{"compound": "TiGe2O6(110)", "space_group": "No. 136", "method": "DFT-r2SCAN", "surface energy γ [J m-2]": 0.91}
{"compound": "NbV2C2(0001)", "space_group": "No. 166", "method": "DFT-r2SCAN", "surface energy γ [J m-2]": 2.28}
{"compound": "RaAg2GeS4(010)", "space_group": "No. 23", "method": "r2SCAN+rVV10", "remark": "perhaps lowered by a distortion", "surface energy γ [J m-2]": 0.55}
{"compound": "AgSbTe(100)", "space_group": "No. 62", "method": "DFT-r2SCAN", "surface energy γ [J m-2]": 0.21}
{"compound": "Si2TeSe", "space_group": "Pm", "system": "(012) surface", "method": "DFT-PBEsol", "surface energy γ [J m-2]": 0.22}
{"compound": "TmMn6Al6", "space_group": "Imm2", "system": "(031) surface", "method": "DFT-r2SCAN", "surface energy γ [J m-2]": 1.68}
{"compound": "rubidium trisulfide(001)", "space_group": "No. 36", "method": "r2SCAN+rVV10", "remark": "may be polar", "surface energy γ [J m-2]": 0.42}
{"compound": "Mg2Ge2As3P(30-1)", "space_group": "No. 5", "method": "DFT-r2SCAN", "surface energy γ [J m-2]": 0.72}
{"compound": "SrZn2Ge2(104)", "space_group": "No. 139", "method": "DFT-r2SCAN", "surface energy γ [J m-2]": 0.71}
{"compound": "fluorite-type PtSn2(211)", "method": "DFT-r2SCAN", "surface energy γ [J m-2]": 0.72}
{"compound": "Sr2Pd3Bi5(010)", "space_group": "No. 36", "method": "r2SCAN+rVV10", "surface energy γ [J m-2]": 0.68}
{"compound": "scandium tellurate(30-32)", "space_group": "No. 150", "method": "DFT-r2SCAN", "surface energy γ [J m-2]": 1.42}
{"compound": "tetragonal Ru2Si3", "space_group": "P-4c2", "system": "(103) surface", "method": "DFT-r2SCAN", "remark": "may be polar", "surface energy γ [J m-2]": 2.10}
{"compound": "Hf8Ni4N", "space_group": "Imma", "system": "(110) surface, no spin", "method": "DFT-r2SCAN", "remark": "perhaps lowered by a distortion", "surface energy γ [J m-2]": 2.22}
{"compound": "NaCa2OsO6(010)", "space_group": "No. 4", "method": "DFT-r2SCAN", "surface energy γ [J m-2]": 0.95}
{"compound": "SnGe2O6(110)", "space_group": "No. 15", "method": "DFT-r2SCAN", "surface energy γ [J m-2]": 0.93}